Calculated properties

cubic Tl3NbS4 (#217) by HSEsol => net magnetization 0.00 μB per atom